Simulation summary

Calculations on ZnCdO2 [P4/mmm] with rSCAN yield a computed VBM–CBM gap of 0.0 eV.

Calculations on WC-type VN [P-6m2] with WC (remark: doubtful) yield a DOS near EF (about ±0.2 eV) of 0.144 states/eV per atom.

Calculations on Pt3SSe5 [P3m1] with DFT (LDA) yield a mean atomic volume of 19 Å^3/atom.

Calculations on YGa3N4 [Cmmm] with MACE-MPA-0 (machine-learned potential) yield a formation energy per atom of -0.4 eV per atom.

Calculations on LiCdH2 [P4/mmm] with LAK yield a DOS near EF (about ±0.2 eV) of 0.174 states/eV per atom and a mean carrier speed at the Fermi energy of 8.619 10⁵ m/s.

Calculations on hexagonal GaN with PBEsol0 yield a computed minimum vertical band gap of 3.624 eV. Experiment gives it a band gap of 3.39 eV (2H, direct).

Calculations on ordered Hf0.25Zr0.5Ti0.25N [Pmm2] (-1.5% strain applied along the [100] axis) with PET-MAD-S 1.6 (machine-learned potential) yield a strain energy per atom of 2.424 meV per atom and a σ (uniaxial, tension positive) of -4.542 GPa.

Calculations on a two-dimensional crystal of Bi2Te3 with DFT-PBEsol yield an a-axis length of 4.348 angstrom, a ⟨dNN⟩ of 3.080 angstrom and a thickness between the outermost atoms of 7.502 angstrom.

With vdW-DF-C09, we obtain for La11Ni4In9 [Cmmm] ([001]–[010] shear strain: +2.25%) a computed VBM–CBM gap of 0.0 eV.

Calculations on AlB5As6 [Amm2] with r2SCAN+rVV10 (remark: doubtful: it includes the strain energy of another functional's geometry) yield a formation energy per atom of 0.4 eV per atom.

Calculations on ScCu2InO4 [C2/m] (under biaxial strain of -3% in the (001) plane, other dimensions fixed) with DFT-PBE yield an electron effective mass of 0.50 mₑ.

With GLLB-SC, we obtain for ordered Sn0.125Ge0.875S0.25Se0.75 [Pm] a computed VBM–CBM gap of 1.2 eV.